Calculated properties

Task: estimate the rev-vdW-DF2 result for the surface reaction cyclo[C(CH3)(SiCl2)CHCHCHCH](ads) → cyclo[C(CH3)(SiCl)CHCHCHCH](ads) + Cl(ads) on ScSi(010) with Sc/Si termination (cell with c < a < b) (remark: the saddle is mainly another motion than the bond's breaking; further bonds break past the saddle).
Answer: breaking Si-Cl bond distance at the TS 2.32 Å, abs(ν_imag) at the TS, rigid slab 48 1/cm and net charge on the adsorbate at the saddle point (Bader partitioning) -1.12 e

Task: estimate the rev-vdW-DF2 result for the reaction SiCl4* → SiCl3* + Cl* on Si-terminated tetragonal MoSi2(112) precovered with 3.6 (Cp) per nm² (supercell area of 1.65 nm²) (remark: the barrier may be too high, as the path starts above the reactants' lowest state; the layer rearranges into a higher form than its reference, and a lower one may exist; the search may have missed a lower arrangement of the layer; the saddle is mainly another motion than the bond's breaking).
Answer: breaking Si-Cl bond distance at the TS 2.10 Å, abs(ν_imag) at the TS, rigid slab 97 1/cm, net charge on the adsorbate at the saddle point (Bader partitioning) -0.37 e and zero-point energy correction to the forward activation energy -0.02 eV

Q: What does rev-vdW-DF2 give for Cl loss from adsorbed SiHCl3 to give SiHCl2* and Cl* on the Ni/Si termination of NiSi(111) after preadsorption of 1.7 CH2CHCH2/nm² (supercell area of 1.16 nm²) (remark: the saddle is mainly another motion than the bond's breaking)?
A: The breaking Si-Cl bond distance at the TS is 2.07 Å, the abs(ν_imag) at the TS, rigid slab is 91 1/cm, the net charge on the adsorbate at the saddle point (Bader partitioning) is -0.13 e and the zero-point energy correction to the forward activation energy is -0.03 eV.